shandite-type Ni3Tl2S2
functional: DFT-r2SCAN
resistivity times mean free path along worst axis: 30.4 ×10⁻¹⁶ Ω m²
spin polarisation of current: 13 %

hexagonal C6 Yb1 (P6_3/mmc, no. 194)
functional: DFT-r2SCAN
resistivity times mean free path along worst axis: 20.5 ×10⁻¹⁶ Ω m²